Simulation summary

formula  space group  system  theory  remark  result
VSi4C5  P3m1  -  vdW-DF-cx  -  formation energy -0.14 eV per atom
Au3Sn6BiSb2  C2/m  -  r2SCAN meta-GGA  -  mean distance from Sb to its 6 nearest neighbours 3.062 Å; mean distance from Bi to its 6 nearest neighbours 3.139 Å
ZnGa2S2Te2  C2  -  GGA-PBEsol  doubtful  static dielectric constant 12.0
trigonal SrCd2P2  P-3m1, #164  lattice fixed to that of CaCd2P2  GGA-PBEsol  -  lowest optical phonon at the zone centre (negative if imaginary) 79.50 cm⁻¹
ZrSnPtS6  P3m1  -  PET-OMAD-S+D3(BJ) (machine-learned potential)  doubtful: it relaxed to a cell whose proportions differ from the given one's by over 8%  lowest optical phonon at the zone centre (negative if imaginary) 37.93 cm⁻¹
triclinic In2AlGaSe6  P1, #1  pressure: 2 GPa  r2SCAN meta-GGA  without LO-TO splitting  highest zone-center phonon frequency 413 cm⁻¹
HfSiO4  I41/amd  -  PET-OMAD-S (machine-learned potential)  -  elastic constant C44 108.9 GPa; Poisson's ratio (Hill average) 0.292; longitudinal speed of sound in a polycrystal 7.236 km/s; transverse speed of sound in a polycrystal 3.924 km/s; elastic Debye temperature 591.3 K
tetragonal Li2ScGaTe4  I-4, #82  -  GGA-PBEsol  doubtful  hole mass (harmonic mean over directions) 0.963 m_e
cubic MgPdNiIn  F-43m, #216  -  SevenNet-l3i5 (machine-learned potential)  -  lowest optical phonon at the zone centre (negative if imaginary) 117.2 cm⁻¹
orthorhombic Hf2PtSi2  Immm, #71  -  vdW-DF2  -  formation energy -0.64 eV per atom
monoclinic YCuSnSe2S  Cc, #9  under biaxial strain of +1.2% in the (100) plane  r2SCAN meta-GGA  -  volume 24.4 Å³ per atom
monoclinic CdInGaSe2Te2  C2, #5  pressure: 4 GPa  r2SCAN meta-GGA  -  static dielectric constant 10.8
trigonal CsSnTlCl6  P312, #149  -  PET-MAD-S 1.6+D3(BJ) (machine-learned potential)  -  formation energy -1.34 eV per atom
InCuAsO4  I-4  -  MGGAC  -  density of states within about 0.2 eV of the Fermi level 0.230 states/eV per atom
orthorhombic AgAl7  Cmmm, #65  -  PET-OMAD-S (machine-learned potential)  -  lowest optical phonon at the zone centre (negative if imaginary) 80.12 cm⁻¹
C11b Cr2Al  I4/mmm  +2% uniaxial strain along [100], other dimensions held  PET-OMat-S (machine-learned potential)  without LO-TO splitting  highest zone-center phonon frequency 362 cm⁻¹
Y2Ga2AlN5  R3m  -  HLE16  -  mean electron effective mass 0.27 electron masses
TiCoPtGa  I-4m2  at 2 GPa  DFT-LDA  -  density of states within about 0.2 eV of the Fermi level 0.439 states/eV per atom; mean Fermi velocity 2.229 10⁵ m/s
orthorhombic ZnTiO3  Cmc21, #36  -  HISS  doubtful  mean electron effective mass 2.34 electron masses
HgBe4Se4Te  Imm2  -  GGA-PBEsol  -  volume 19.9 Å³ per atom
LaYCu2O4  P-3m1  1 + 1 superlattice  rev-vdW-DF2  doubtful  hole mass (harmonic mean over directions) 2.535 m_e
monoclinic Ge2PN3  P21, #4  -  PET-OMAD-S (machine-learned potential)  doubtful: it relaxed to a cell whose proportions differ from the given one's by over 8%  bulk modulus 84 GPa
trigonal InAl3SbAs3  P3m1, #156  -  r2SCAN meta-GGA  -  volume 25.8 Å³ per atom
hexagonal Sr2NiCuAs2  P-6m2, #187  -  HISS  -  bulk modulus 69 GPa
rhombohedral BSiSbN4  R3, #146  -  TM  -  volume 14.7 Å³ per atom
WSi5C6  C222  -  GFN1-xTB (tight binding)  -  lowest optical phonon at the zone centre (negative if imaginary) 98.70 cm⁻¹
Rb3NaAuICl2  Pm  +1.5% shear strain between [100] and [010]  GGA-PBEsol  -  energy relative to the unstrained cell 0.148 meV/atom; shear stress 0.088 GPa
monoclinic ZnSnAsSb  Cc, #9  -  PET-MAD-S 1.6 (machine-learned potential)  -  formation energy -0.17 eV per atom
tetragonal MnHg3Se4  P-42m, #111  -  GGA-PBEsol  -  bulk modulus 52 GPa
TaV2Pd9  P-3m1  -  SevenNet-0 (machine-learned potential)  -  bulk modulus 161 GPa
tetragonal MnAlPb  I4mm, #107  -  HISS  doubtful: it relaxed to a cell whose proportions differ from the given one's by over 8%  calculated band gap 0.00 eV
tetragonal Sc2NiZn  P4/mmm, #123  -  r2SCAN meta-GGA  -  lowest optical phonon at the zone centre (negative if imaginary) 117.5 cm⁻¹